DFT results

When Na2MnF5 (space group P21/c) is calculated with r2SCAN+U, the formation energy is -2.95 eV per atom. When Sn₂PaRb₃S₆ (space group C2/m, No. 12) is calculated with r2SCAN + spin-orbit coupling, the valence spin splitting is 0.00 meV, the valence spin splitting coefficient α is 0.00 eV Å, the conduction spin splitting is 0.00 meV and the conduction spin splitting coefficient α is 0.00 eV Å.